First-principles data

| Formula | Symmetry | Theory | net spin moment [μB/atom] |
|---|---|---|---|
| elpasolite K2NaInF6 | - | DFT (r2SCAN) | 0.00 |
| ZrNbMoB6 | R-3m | DFT-PBE | 0.00 |